MnTiO<sub>4</sub> [P2<sub>1</sub>/c], sulfur replacing oxygen (next to 1 Mn and 2 Ti), substitution level 1/24 by DFT (PBEsol) -> calculated energy separation between the highest filled and lowest empty states 0.000 eV
Sr2H3B5O11 [C2], neutral H vacancy (2-fold site), 42-atom cell by DFT (PBEsol) -> calculated energy separation between the highest filled and lowest empty states 0.465 eV
Hg<sub>7</sub>CdTe<sub>8</sub> [Cm], selenium replacing tellurium (site 3 of 8), substitution level 1/24 by DFT (PBEsol) -> calculated energy separation between the highest filled and lowest empty states 0.000 eV
pyrite-type PbO<sub>2</sub>, zinc replacing lead, with 25% zinc by r²SCANh -> calculated energy separation between the highest filled and lowest empty states 0.000 eV, total magnetic moment per cell 2.074 Bohr magnetons, maximum site-projected spin moment 0.319 Bohr magnetons
In<sub>3</sub>Se<sub>2</sub>S [P3m1], iodine replacing selenium (site 1 of 4), substitution level 1/12 by rVV10 -> calculated energy separation between the highest filled and lowest empty states 0.000 eV
PdHfSi [Pnma], tungsten replacing hafnium, with 25% tungsten by DFT (PBEsol) -> calculated energy separation between the highest filled and lowest empty states 0.000 eV
NbLuN<sub>2</sub> [P6<sub>3</sub>/mmc], neutral lutetium vacancy, 32 atoms per supercell by vdW-DF2 -> calculated energy separation between the highest filled and lowest empty states 0.000 eV
PbCdSn2Se4 [P2/m], I substituting for Se (next to 1 Cd, 2 Pb and 3 Sn), 1 in 16 by vdW-DF2 -> calculated energy separation between the highest filled and lowest empty states 0.000 eV